Simulation summary

cubic Re6La4O19 (space group I23)
functional: r2SCAN+rVV10
net magnetic moment μ: 0.00 μB per atom

Sc2Zr3S9 (space group C2/m)
functional: DFT (r2SCAN)
net magnetic moment μ: 0.00 μB per atom

cubic MgLi6Te4 (space group Fd-3m)
functional: r2SCAN+rVV10
net magnetic moment μ: 0.00 μB per atom

monoclinic NiFeAs4 (space group P2/m)
functional: DFT (r2SCAN)
net magnetic moment μ: 0.00 μB per atom

Ba3SnO (space group P63/mmc)
functional: r2SCAN+rVV10
net magnetic moment μ: 0.00 μB per atom

monoclinic NbRuAg2O6 (space group C2)
functional: DFT (r2SCAN)
net magnetic moment μ: 0.00 μB per atom

trigonal WZnBa2O6 (space group P-3m1)
functional: r2SCAN+rVV10
net magnetic moment μ: 0.00 μB per atom

rhombohedral Ta14AuC7S14 (space group R-3)
functional: DFT (r2SCAN)
net magnetic moment μ: 0.00 μB per atom

trigonal Ti35N36 (space group P3m1)
functional: DFT (r2SCAN)
net magnetic moment μ: 0.00 μB per atom

hexagonal Zr5Ge4 (space group P6_3/mcm)
functional: DFT (r2SCAN)
net magnetic moment μ: 0.00 μB per atom

monoclinic ZrTe2O8 (space group P2/c)
functional: DFT (r2SCAN)
net magnetic moment μ: 0.00 μB per atom

orthorhombic Ni4ZrSc2Si4 (space group Immm)
functional: DFT (r2SCAN)
net magnetic moment μ: 0.00 μB per atom

orthorhombic CrAg5F8 (space group Pnnm)
functional: DFT (r2SCAN)
remark: the magnetic order is undecided
net magnetic moment μ: 0.21 μB per atom

tetragonal In8Zn6PbSe20 (space group I-4)
functional: r2SCAN+rVV10
net magnetic moment μ: 0.00 μB per atom

tetragonal BiNi2V (space group P4/nmm)
functional: DFT (r2SCAN)
net magnetic moment μ: 0.00 μB per atom

orthorhombic AlLaBa2O5 (space group Pbcm)
functional: hybrid DFT (HSE06)
net magnetic moment μ: 0.00 μB per atom